With r²SCAN+D3(BJ), we obtain for TaPtSe<sub>3</sub>Te (No. 8) (+1% biaxial strain in the (100) plane) a volume per atom of 24 Å3/atom.
With Stillinger-Weber (force field), we obtain for Hg<sub>2</sub>Zn<sub>5</sub>Se<sub>7</sub> (No. 119) a volume per atom of 24 Å3/atom.